vdW-DF predicts that cubic lead zirconate in Pm-3m, No. 221 has a bulk modulus B of 146 GPa. Experimentally, PbZrO3 (Pbam) has a bulk modulus of 102 GPa.